DFT results

DFT (r2SCAN) run on MgO (space group Fm-3m), Al on Mg's site, charge +1 (remark: such values missed their lab check, which had only other elements; the frozen core may make Mg's shifts 10 to 20% too large) finished: initial-state Mg 2p core-level shift (CLS) in binding energy vs. pristine bulk, mean over 9 atoms 3.0 Å from the defect centre = 0.38 eV, initial-state Mg 2p core-level shift (CLS) in binding energy vs. pristine bulk, mean over 2 atoms 4.2 Å from the defect centre = 0.48 eV
DFT (r2SCAN) run on tetragonal (P42/nmc) Hf0.5Zr0.5O2 with La on 12.5% of the cation sites and compensating vacancies on 3.12% of the O sites, clamped to the polar phase's (001) plane at -2% biaxial strain, in its own lowest orientation, one quasi-random Hf14Zr14La4O62 cell (remark: not checked against measurements; the tetragonal cell is distorted, and is tetragonal only on average) finished: mean high-frequency relative permittivity = 4.82
hybrid DFT (HSE06) run on monoclinic gallium oxide, As-on-Ga substitution, neutral defect on the octahedrally coordinated Ga site finished: distance from As to each of its 5th through 6th closest O neighbors = 2.38 Å, k_stretch(As–O) for the 5th–6th nearest O = 0.1 eV/Å²
LAK on r2SCAN geometries run on amorphous In-Ga-Zn oxide (In:Ga:Zn = 1:3:6), O atom (bonded to 1 Ga and 2 Zn; 2.73 Å from the defect) at an O vacancy holding one H (charge -1; as H on metal; the missing O was bonded to 1 Ga and 3 Zn; nearest metals Ga at 1.8 Å, Zn at 1.9 Å, Zn at 2.2 Å, Zn at 2.6 Å and Zn at 3.3 Å) (remark: such values missed their lab check; a learned potential made the glass; metals trap two of the electrons, and in HSE06 such forms are almost never as stable as charge +1) finished: ¹⁷O C_Q = 4.29 MHz